At the HISS level, WMo2 (P-1) (+3% biaxial strain in the (010) plane, other dimensions held) shows a DOS near E_F (about ±0.2 eV) of 0.350 states/eV per atom, a strain energy of 59.69 meV atom⁻¹ and a mean in-plane stress (negative in compression) of 19.26 GPa. According to DFT (r2SCAN), ZrTiAs2 (P63mc) has a DOS near E_F (about ±0.2 eV) of 0.398 states/eV per atom. According to AM05, MgRuAgSi (F-43m) has a DOS near E_F (about ±0.2 eV) of 0.487 states/eV per atom and an average Fermi velocity of 6.053 10⁵ m/s. At the optB88-vdW level, MnCo (Pm-3m) shows a DOS near E_F (about ±0.2 eV) of 0.903 states/eV per atom, an average Fermi velocity of 3.299 10⁵ m/s, a spin polarization ratio near the Fermi energy of 79.76 % and a maximum atom-resolved spin moment of 2.797 μ_B. At the MS0 level, KZn4Sb3 (P4/mmm) shows a DOS near E_F (about ±0.2 eV) of 0.111 states/eV per atom. At the DFT (PBEsol) level, TiHfMoSi6 (P2) shows a DOS near E_F (about ±0.2 eV) of 0.265 states/eV per atom, an arithmetic mean of the Voigt and Reuss shear moduli of 134.7 GPa, a Young's modulus (Voigt–Reuss–Hill average) of 319.8 GPa, a ν (Hill average) of 0.187, a longitudinal wave velocity of the polycrystalline aggregate of 7.412 km/s and a transverse elastic wave velocity in the polycrystal of 4.600 km/s. At the SOGGA level, Nb3MoRu2 (Cmmm) shows a DOS near E_F (about ±0.2 eV) of 0.732 states/eV per atom. At the DFT (PBEsol) level, TaIr (P4/mmm) shows a DOS near E_F (about ±0.2 eV) of 0.720 states/eV per atom, an average Fermi velocity of 6.494 10⁵ m/s, an arithmetic mean of the Voigt and Reuss shear moduli of 121.3 GPa, a Young's modulus (Voigt–Reuss–Hill average) of 320.5 GPa, a single-crystal elastic constant C11 of 491.0 GPa and a single-crystal elastic constant C12 of 167.1 GPa. According to WC, CuGePS (R3m) has a DOS near E_F (about ±0.2 eV) of 0.085 states/eV per atom. At the DFT (PBEsol) level, Nb3IrPt2 (P4/mmm) shows a DOS near E_F (about ±0.2 eV) of 0.656 states/eV per atom, an arithmetic mean of the Voigt and Reuss shear moduli of 128.2 GPa, a Young's modulus (Voigt–Reuss–Hill average) of 331.1 GPa, a single-crystal elastic constant C11 of 486.1 GPa, a single-crystal elastic constant C12 of 115.2 GPa and a single-crystal elastic constant C13 of 176.2 GPa. At the rVV10 level, TaNb3Se2 (P4mm) (+3% biaxial strain in the (001) plane, other dimensions held) shows a DOS near E_F (about ±0.2 eV) of 0.634 states/eV per atom, a strain energy of 33.86 meV atom⁻¹ and a mean in-plane stress (negative in compression) of 8.570 GPa. According to WC, L12 TaRh3 (-1.2% uniaxial strain along [001]) has a DOS near E_F (about ±0.2 eV) of 0.528 states/eV per atom and an average Fermi velocity of 5.320 10⁵ m/s. At the DFT (r2SCAN) level, Lu2SbO2 (I4/mmm) shows a DOS near E_F (about ±0.2 eV) of 0.116 states/eV per atom, a direction-averaged Drude plasma frequency of 4.995 eV, a Drude plasma frequency for light polarized in the basal plane of 6.113 eV, a ħω_p,c of 0.332 eV, a mean ρ_0 × λ over crystal directions of 24.13 10⁻¹⁶ Ω m² and an in-plane ρ_0 × λ (⊥ c) of 16.11 10⁻¹⁶ Ω m². According to DFT-LDA, LaCd (Cmcm) has a DOS near E_F (about ±0.2 eV) of 1.112 states/eV per atom and an average Fermi velocity of 3.031 10⁵ m/s. At the WC level, Pd5Sn (C2/m) shows a DOS near E_F (about ±0.2 eV) of 0.603 states/eV per atom. According to hybrid DFT (HSE06), MgYCu3Ag (R3m) has a DOS near E_F (about ±0.2 eV) of 0.375 states/eV per atom.